First-principles data

| Crystal | System | Theory | Remark | Result |
|---|---|---|---|---|
| amorphous InGaZnO4 quenched at 3 K/ps | Zn atom (bonded to 4 O; 2.54 Å from the defect) at an O vacancy (charge +2; the missing O was bonded to 1 In, 1 Ga and 2 Zn; nearest metals Ga at 1.9 Å, In at 2.1 Å, Zn at 2.5 Å, Zn at 2.5 Å and In at 3.7 Å) | LAK on r2SCAN geometries | such values missed their lab check; a learned potential made the glass | C_Q (e²qQ/h) of ⁶⁷Zn 43.2 MHz |
| a-In–Ga–Zn–O with cation ratio In:Ga:Zn = 1:3:6 | Zn atom (bonded to 4 O; 3.67 Å from the defect) at interstitial H (charge -1; as a hydroxyl; nearest metals Zn at 2.4 Å, Ga at 2.4 Å, Zn at 2.6 Å, Ga at 2.9 Å and Zn at 3.2 Å) | LAK on r2SCAN geometries | such values missed their lab check; a learned potential made the glass; it may ionize in a larger cell; metals trap two of the electrons, and in HSE06 such forms are almost never as stable as charge +1 | C_Q (e²qQ/h) of ⁶⁷Zn 35.0 MHz |
| amorphous In-Ga-Zn oxide (In:Ga:Zn = 1:1:2) | Zn atom (bonded to 4 O; 3.13 Å from the defect) at an O vacancy (charge +2; the missing O was bonded to 1 In, 1 Ga and 2 Zn; nearest metals Zn at 1.7 Å, In at 2.3 Å, Ga at 2.5 Å, Zn at 3.1 Å and Zn at 3.3 Å) | DFT (r2SCAN) | such values missed their lab check; a learned potential made the glass; includes a lasting rearrangement of the glass | C_Q (e²qQ/h) of ⁶⁷Zn -10.3 MHz; EFG asymmetry parameter η 0.54 |
| a-In–Ga–Zn–O with cation ratio In:Ga:Zn = 3:1:2 | Zn atom (neighbours O at 1.99, 2.05, 2.05 and 2.14 Å; H at 1.82 Å; nearest metal In at 2.74 Å; 1.82 Å from the defect) at interstitial H (charge -1; as H on metal; nearest metals Zn at 1.8 Å, In at 1.9 Å, In at 2.8 Å, Zn at 3.1 Å and Ga at 3.3 Å) | LAK on r2SCAN geometries | such values missed their lab check; a learned potential made the glass; usually not the lowest form at this charge | C_Q (e²qQ/h) of ⁶⁷Zn -10.3 MHz; EFG asymmetry parameter η 0.86 |